Computed values

formula; symmetry; system; theory; remark; result; measured
ordered AlP0.5As0.5; R3m; -; PBEsol; -; static dielectric constant κ 11.0; -
MgSiO3; -; thin (001)-oriented layer, around 7 Å in thickness; HSE06@PBE; -; computed minimum direct energy gap 5.040 eV; -
Li2AgSb(100) surface; Cmcm; d_slab = 12.1 Å; PBE; -; IP 3.35 eV; -
Zr2VSe6; -; 2D form; PBE; -; net spin moment 0.13 Bohr magnetons per atom; -
ordered Al0.75Ga0.25Sb0.25As0.75; R3m; -; r2SCAN; doubtful: it includes the strain energy of another functional's geometry; ΔE_mix vs. P-43m Al4SbAs3 and P-43m Ga4SbAs3 2.179 meV atom⁻¹; -
TaTiN2; P-6; -; PW91; -; electronic density of states near the Fermi level (within about 0.4 eV) 0.357 states/eV per atom; -
BaMg2Pb2; P4/nmm; -; PBEsol; doubtful; electronic density of states near the Fermi level (within about 0.4 eV) 0.257 states/eV per atom; -
CsCl-type CoAl; -; -; LDA; -; "electronic density of states near the Fermi level (within about 0.4 eV) 0.411 states/eV per atom; shear modulus (VRH average) 129.9 GPa; Young's modulus (Voigt–Reuss–Hill average) 322.4 GPa; single-crystal elastic constant C11 332.8 GPa; single-crystal elastic constant C12 145.1 GPa; single-crystal elastic constant C44 161.4 GPa"; Young's modulus = 300 GPa
SiGe; Pnma; (001) surface, 10.3 Å film, hydrogen-capped; rev-vdW-DF2; -; IP 4.55 eV; -
ordered Ge0.2Si0.8; Cm; substitutional Mg on the Si site (site 1 of 8), 1/24 substitution; HSE06; doubtful; "cell spin magnetic moment 0.500 Bohr magnetons; largest atomic spin magnetic moment 0.096 Bohr magnetons"; -
paradamite (HZn2AsO5); -; substitutional Si on the As site, 1/4 substitution; PW91; doubtful; cell spin magnetic moment 0.927 Bohr magnetons; -
Ti3CN2; P-3m1; -; AM05; -; electronic density of states near the Fermi level (within about 0.4 eV) 0.367 states/eV per atom; -
W3Mo2; I4/mmm; neutral W vacancy (next to 4 Mo and 4 W), 25-atom cell; PBEsol; doubtful; electronic density of states near the Fermi level (within about 0.4 eV) 0.549 states/eV per atom; -
ordered InP0.5Sb0.5; R3m; neutral P antisite on the Sb site, supercell of 28 atoms; SCAN; doubtful; electronic density of states near the Fermi level (within about 0.4 eV) 0.034 states/eV per atom; -
RbK3Se2Br12; P-4m2; -; PBE; -; "density ρ 3.545 g/cm^3; average nearest-neighbor distance ⟨d_NN⟩ 2.864 Å; lattice constant a 7.596 Å; c lattice constant 10.71 Å; mean K–neighbor distance (12 nearest neighbors) 3.790 Å; mean Rb–neighbor distance (12 nearest neighbors) 3.813 Å"; -
ordered K0.5Na2.5Sb; P3m1; -; LDA; -; electron effective mass 0.07 m₀; -